Computed values

With r2SCAN with a full core hole, we obtain for an O atom (neighbours Zn at 1.95 Å (which has 5 O), In at 2.14 Å (5 O), In at 2.26 Å (5 O), In at 2.28 Å (5 O)) in In-Ga-Zn oxide (amorphous, 4:2:3 metal atomic ratio) (sample 3, generated by quenching, no defect introduced, smeared by 1 eV, energy axis anchored to the peak position measured for ZnO) (remark: not checked against measurements; a learned potential made the glass) a peak cross-section of the O K-edge absorption (1st of 4 peaks) of 1.00 Mb, a peak cross-section of the O K-edge absorption (2nd of 4 peaks) of 1.05 Mb, a peak cross-section of the O K-edge absorption (3rd of 4 peaks) of 0.80 Mb and a peak cross-section of the O K-edge absorption (4th of 4 peaks) of 0.46 Mb.

Calculations on MoCl5 adsorbed on a full inhibitor layer of butylphosphonic acid (bound by BuPO3H2 → PC4H10O3* + ½ H2; 5.6 per nm²), less one molecule per cell, on bare TiN(100) surface (1.78 nm² supercell, gas pressure 10 Pa) with transition-state theory on optB88-vdW//r2SCAN+rVV10 (remark: not checked against measurements; each molecule is taken to wait as the bound ion; the adsorbed precursor is ionized, so this holds only at about one per cell; with estimated vibrations) yield a log10 of the equilibrium fractional coverage by the intact molecule, ignoring reactions (400 °C) of -1.9.

Calculations on an isolated pair of neutral Mg and Ta atoms (lowest electronic state found, spin-unrestricted) with scalar-relativistic r2SCAN (remark: spin-contaminated, so the true ground state's may differ) yield a net number of unpaired spins (1.8 Å apart) of 5.

With HISS + transition-state theory with a kT/h prefactor, we obtain for missing N atom near the interface of a Si3N4 film on Si(001) (2.1 Å into the amorphous Si3N4 from interface 1, total charge +1, reaction: among the atoms of the N vacancy + H2, a step that breaks Si-Si and H-H and forms Si-H and Si-H) (remark: one path at one site in one model; a more direct path may be much lower; not checked against measurements) a log10 of the zero-point-corrected forward rate per second (at 125 °C) of -1.7, a log10 of the zero-point-corrected forward rate per second (at 400 °C) of 4.5, a log10 of the zero-point-corrected reverse rate per second (at 125 °C) of -19.0 and a log10 of the zero-point-corrected reverse rate per second (at 400 °C) of -5.8.

With rev-vdW-DF2 on r2SCAN+rVV10 geometries, we obtain for single Li atom on freestanding GaS monolayer with one S vacancy in the top S layer (remark: the same calculation in r2SCAN+rVV10 missed its lab check) an energy relative to the free atom (at the transition state for passing through) of -0.59 eV and an energy relative to an adatom on the pristine sheet (at the transition state for passing through) of 0.62 eV.

With DFT (r2SCAN), we obtain for H interstitial defect in a low-density amorphous InGaZnO4 network (5.24 g cm⁻³) (total charge -1, hydroxyl O with neighbours Zn (2.03 Å) and In (2.14 Å), 1.99 Å between H and the next O) (remark: a learned potential made the glass; this method's wavenumbers just missed their lab check) a harmonic O-H stretch wavenumber of 3506 cm-1, a O-H bond length of 0.977 Å and a Bader charge of H of 0.59 e.

With RPBE on r2SCAN geometries, we obtain for glide by [001] on the (110) slip plane of CuPd (space group Pm-3m) (remark: not checked against measurements; the true top may lie between two points) a unstable stacking fault energy (also relaxed sideways) of 375 mJ/m².

With r2SCAN+rVV10, we obtain for Si(100)-(2×1) with one NH2 and one H on each dimer (NH2 all on the same side of the row) and adsorbed H2S (molecularly adsorbed at 0.85 per nm²) (remark: not checked against measurements) an adsorption energy (negative if bound) of -0.34 eV.

With PBEsol ΔSCF on r2SCAN+rVV10 geometries, we obtain for a Cl atom (bonded to Si, and to Rh of the surface; one of 3 alike) of intact adsorbed SiCl4 on Rh(111) (clean surface) (adsorption density 1.01 nm⁻²) (remark: not checked against measurements; at best metastable, as a reacted form is lower) a core-level Cl 2p3/2 binding-energy shift (relative to Cl bonded to Si in gaseous SiCl4, after adding the adsorbate-free surface's work function) of -1.14 eV.

With DFT (r2SCAN), we obtain for a Zn atom (with a share of the trapped electrons; neighbours O at 2.02, 2.04 and 2.11 Å; nearest metal In at 2.65 Å; 3.28 Å from the defect) at interstitial H (charge -1; as a hydroxyl; nearest metals In at 2.5 Å, Zn at 2.6 Å, In at 2.7 Å, In at 2.9 Å and In at 2.9 Å) in a-InZnO (In:Zn = 2:1) (remark: such values missed their lab check; a learned potential made the glass; it may ionize in a larger cell; metals trap two of the electrons, and in HSE06 such forms are almost never as stable as charge +1; includes a lasting rearrangement of the glass; the sign means little, as η is near 1) a quadrupole coupling C_Q of ⁶⁷Zn of 13.8 MHz and a field-gradient asymmetry η of 0.89.

With CCSD(T)//PBE0-D3(BJ), we obtain for the gas-phase reaction GaCl2(NEt2) → GaCl2 + NEt2 (remark: not checked against measurements) a bond dissociation enthalpy at 298 K of 322.4 kJ/mol.

Calculations on an In atom (bonded to 5 O; 2.95 Å from the defect) at an O vacancy (charge +2; the missing O was bonded to 1 Ga and 2 Zn; nearest metals Zn at 2.4 Å, Zn at 2.5 Å, Ga at 2.7 Å, In at 2.9 Å and Ga at 3.4 Å) in In-Ga-Zn oxide (amorphous, 5:1:3 metal atomic ratio) with LAK on r2SCAN geometries (remark: such values missed their lab check, which had only other elements; a learned potential made the glass) yield a quadrupole coupling C_Q of ¹¹⁵In of 255 MHz.

Calculations on gaseous SbCl(SMe) (name: chloro(methanethiolato)antimony) with ωB97M-V//ωB97X-D3(BJ) (remark: not checked against measurements) yield an adiabatic electron affinity of 1.88 eV.

Calculations on an In atom (bonded to 5 O; 2.56 Å from the defect) at an O vacancy holding one H (charge +1; as H on metal; the missing O was bonded to 4 In; nearest metals In at 2.0 Å, In at 2.4 Å, In at 2.5 Å, In at 2.6 Å and In at 3.2 Å) in a-InGaO (In:Ga = 3:1) with DFT (r2SCAN) (remark: such values missed their lab check, which had only other elements; a learned potential made the glass) yield a quadrupole coupling C_Q of ¹¹⁵In of -224 MHz and a field-gradient asymmetry η of 0.77.

Calculations on a Si dangling bond (backed by three Si) (charge +1; 1.1 Å into the Si from the Si/SiO2 interface at the channel's upper face; nearest its centre are Si at 0.0 Å, Si at 2.3 Å and Si at 2.3 Å) in a stack of HfO2/SiO2 on Si(001) (model 2) with PBEsol on HSE06 geometries (remark: atoms' shifts narrowly missed their lab check; one small model of the interface) yield an initial-state Si 2p binding-energy shift caused by the defect (one atom 3.5 Å from the defect's centre) of 0.21 eV, an initial-state Si 2p binding-energy shift caused by the defect (one atom 3.6 Å from the defect's centre) of 0.22 eV, an initial-state Si 2p binding-energy shift caused by the defect (one atom 3.7 Å from the defect's centre) of 0.17 eV, an initial-state Si 2p binding-energy shift caused by the defect (one atom 3.8 Å from the defect's centre) of 0.18 eV, an initial-state Si 2p binding-energy shift caused by the defect (one atom 3.9 Å from the defect's centre) of 0.20 eV and an initial-state Si 2p binding-energy shift caused by the defect (one atom 4.1 Å from the defect's centre) of 0.26 eV.

With r2SCAN ΔSCF on r2SCAN+rVV10 geometries, we obtain for a surface Mo atom (bonded to O and 10 Mo, and to O of the adsorbate; 1.1 Å below the adsorbate-free surface's top heavy atom; one of 2 alike) beside intact adsorbed Hf(OMe)4 on 0.5 ML O(3-fold hollow)/Mo(110)-(2×1) (adsorption density 0.89 nm⁻²) (remark: its lab check passed, but had no case like this) a core-level Mo 3d5/2 binding energy (from the Fermi level, calibrated to one measured line) of 228.17 eV, a core-level Mo 3d5/2 binding-energy shift (relative to the substrate's own line) of 0.27 eV, an initial-state part of the Mo 3d5/2 shift (relative to the substrate's own line) of 0.41 eV and a final-state (screening) part of the Mo 3d5/2 shift (relative to the substrate's own line) of -0.14 eV.

With PBEsol ΔSCF on r2SCAN+rVV10 geometries, we obtain for a Cl atom (bonded to Al and 2 Ru of the surface; one of 2 alike) of reacted SiMe2Cl2 (split into C2H6Si (on Ru) and 2 × Cl (on Al and Ru)) on bare RuAl(110) (coverage 1.00 per nm²) (remark: its lab check passed, but had no case like this; other products may be lower) a core-level Cl 2p3/2 binding energy (from the Fermi level, calibrated to one measured line) of 198.95 eV.

Calculations on a C atom (in C4H10AlO; bonded to 3 H and Al) of reacted AlMe2(OiPr) (split into C4H10AlO (on O) and CH3 (on Si)) on amorphous SiO2 with 4.1 OH per nm² (coverage 0.69 per nm²) with HSE06 ΔSCF on r2SCAN+rVV10 geometries (remark: not checked against measurements; one small patch, and a learned potential made the glass; the surface is metastable, as it has a lower form; other products may be lower) yield a core-level C 1s binding-energy shift (relative to C bonded to 3 H and Al in gaseous AlMe2(OiPr)) of 0.03 eV.

Calculations on the reaction Ru(cymene)(chd) → Ru(cymene)* + chd (Ru(cymene)(chd) = (1,3-cyclohexadiene)(p-cymene)ruthenium) on a-HfO2 (6.7 OH/nm²) (1.19 nm² supercell) with r2SCAN+rVV10 (remark: not checked against measurements; one patch of a glass that a learned potential made) yield a reaction energy (from the separated reactants to the adsorbed products) of 1.46 eV, a reaction energy (from the separated reactants to the separated products) of 2.00 eV, a reaction energy (from the separated reactants to the separated products, with the surface annealed) of 1.54 eV and a desorption energy of the gaseous product of 0.55 eV.

With RPBE//r2SCAN+rVV10, we obtain for the reaction SiHCl3(g) → SiHCl2* + Cl* (dissociative adsorption) at the two atoms of one dimer (bare Si and bare Si) on H-covered silicon (001) surface with 2×1 periodicity, apart from the reaction site, containing one subsurface P atom just under the reaction site (2.36 nm² surface cell) (remark: r2SCAN+rVV10 missed its lab check on barriers) an activation barrier (from the adsorbed state) of 0.53 eV, a transition-state energy (relative to the separated reactants) of 0.80 eV, a reverse barrier of 1.42 eV and an overall barrier (largest rise from any state to a later one) of 0.80 eV.

With DFT (r2SCAN), we obtain for a Zn atom (bonded to 4 O; 3.99 Å from the defect) (the higher in shift of 2 such) at an O vacancy holding one H (charge -1; as H on metal; the missing O was bonded to 1 In and 3 Zn; nearest metals Zn at 1.5 Å, Zn at 1.7 Å, Zn at 1.8 Å, Zn at 2.6 Å and Zn at 2.9 Å) in amorphous In-Zn oxide (In:Zn = 1:3) (remark: not checked against measurements; a learned potential made the glass; metals trap two of the electrons, and in HSE06 such forms are almost never as stable as charge +1; without the cell's charged background, about 0.2 eV higher per unit of positive charge; with the core hole its sign may differ) an initial-state Zn 1s binding-energy shift (relative to its element's mean in the defect-free film) of -0.11 eV and an initial-state Zn 1s binding-energy shift (relative to the same atom without the defect) of 0.01 eV.

Calculations on an O atom (bonded to 3 In and 1 Zn; to 2 In and 1 Zn without the defect; 3.51 Å from the defect) at interstitial H (charge -1; as H on metal; nearest metals In at 1.9 Å, In at 2.3 Å, Zn at 2.6 Å, Zn at 2.9 Å and In at 3.2 Å) in a-InZnO (In:Zn = 5:1) with LAK on r2SCAN geometries (remark: such values missed their lab check; a learned potential made the glass; usually not the lowest form at this charge) yield a quadrupole coupling C_Q of ¹⁷O of -1.57 MHz.

With r2SCAN+rVV10, we obtain for coherently strained Os on Cu(111) a biaxial misfit strain (positive if stretched) (against its own hcp (0001)) of -7.8 %.

Calculations on CrB-type AlHf (space group Cmcm) (structure optimized with r2SCAN, axes chosen so that b > c > a) with r2SCAN + SOC + Boltzmann transport with a constant mean free path (remark: not checked against measurements) yield a transverse orbital magnetoresistance Δρ/ρ (averaged over three axes, with field times mean free path at 100 T nm) of 0.98 %, a transverse orbital magnetoresistance Δρ/ρ (averaged over three axes, with field times mean free path at 1000 T nm) of 29 %, a longitudinal orbital magnetoresistance Δρ/ρ (averaged over three axes, with field times mean free path at 100 T nm) of 0.48 % and a longitudinal orbital magnetoresistance Δρ/ρ (averaged over three axes, with field times mean free path at 1000 T nm) of 11 %.

With DFT (PBEsol), we obtain for tetragonal (P42/nmc) ZrO2 with Y on 12.5% of the cation sites and Nb on 12.5% of the cation sites (stress-free, one quasi-random Zr24Y4Nb4O64 cell) (remark: the same calculation in r2SCAN+rVV10 missed its lab check) a mean static permittivity (at fixed strain) of 38.3, a lowest principal static permittivity (at fixed strain) of 24.8, a middle principal static permittivity (at fixed strain) of 43.1 and a highest principal static permittivity (at fixed strain) of 46.9.

With RPBE//rev-vdW-DF2, we obtain for the elementary step CHCCCHCHC* → CCHCHC* + CHC* on Ir(211) at an O precoverage of 5.5 nm⁻² (surface cell area 1.09 nm²) (remark: the barrier may be far too high, as the top wasn't joined to the reactant; no saddle, as the path falls straight to the products) an energy of the proposed path's top above the adsorbed reactant of 1.38 eV and an energy of the proposed path's top above the separately adsorbed products of 2.04 eV.

Calculations on the gas-phase reaction SiCl(CH3)3 + Si(OCH3)(OSiH3)3 → Si(CH3)3(OSi(OSiH3)3) + CH3Cl (second reactant: a molecular model of a methoxy group; surface modeled: silica) with transition-state theory with Eckart tunneling on ωB97M-V//ωB97X-D3(BJ) (remark: not checked against measurements; one step's saddle wasn't found in DFT) yield a log10 of the rate constant in cm³ molecule⁻¹ s⁻¹ (100 °C, high-pressure limit) of -48.9, a log10 of the rate constant in cm³ molecule⁻¹ s⁻¹ (200 °C, high-pressure limit) of -42.0, a log10 of the rate constant in cm³ molecule⁻¹ s⁻¹ (300 °C, high-pressure limit) of -37.5 and a log10 of the rate constant in cm³ molecule⁻¹ s⁻¹ (400 °C, high-pressure limit) of -34.2.

Calculations on dissociative electron attachment to gas-phase RuO2F yielding O⁻ and RuOF with B2GP-PLYP-D3(BJ)//ωB97X-D3(BJ) (remark: not checked against measurements; a ground state's spin is unsure; spin-contaminated) yield a thermochemical threshold energy at 0 K of 3.70 eV.

With ωB97M-V//ωB97X-D3(BJ), we obtain for gaseous InF (name: indium monofluoride) a In 5p share of the extra electron's orbital in the relaxed anion of 95 % and a root-mean-square radius of the extra electron's orbital in the relaxed anion of 3.0 Å.

With r2SCAN with HSE06 band edges + a hydrogenic model with r2SCAN's band mass, we obtain for the Ti interstitial (Ti_i) in α-gallium sesquioxide (space group R-3c) (at the chemical-potential limit giving the lowest formation energy, Δμ(Ti) = -3.44 eV (elemental reference)) (remark: a lower state may be missing; not checked against measurements) a formation energy with Fermi level at valence band top (charge 0) of 6.98 eV.

With ωB97M-V/SMD//B3LYP-D4, we obtain for the aqueous-phase reaction of HF2⁻ with GeHF2-GeH3 (Ge cluster model) that breaks the Ge-Ge bond (explicit solvation by 3 further H2O, 1 mol dm⁻³ etchant, by an associative mechanism) (remark: this method missed its lab check; B3LYP-D4 and ωB97M-V disagree, so the saddle may be misplaced; ωB97M-V's barriers for Ge and SiGe are far above those from measured etch rates) a gas-phase electronic part of the Gibbs energy barrier at 25 °C of 22.5 kJ/mol, a continuum solvation part of the Gibbs energy barrier at 25 °C of 47.7 kJ/mol, a zero-point part of the Gibbs energy barrier at 25 °C of 7.7 kJ/mol, a thermal enthalpy part of the Gibbs energy barrier at 25 °C of -1.1 kJ/mol and an entropic (-TΔS) part of the Gibbs energy barrier at 25 °C of 57.0 kJ/mol.

With PBEsol ΔSCF on r2SCAN+rVV10 geometries, we obtain for a Cl atom (in ClF; bonded to F, and to 2 O of the surface) of reacted ClF3 (split into ClF (on O) and 2 × F (on Zr)) on monoclinic ZrO2(-111) hydroxylated to 4.5 bridged OH groups/nm² (adsorption density 0.75 nm⁻²) (remark: not checked against measurements; other products may be lower; less sure, as electrons probably drifted into a level that the hole pulls down) a core-level Cl 2p3/2 binding-energy shift (relative to Cl bonded to 3 F in gaseous ClF3) of -4.81 eV.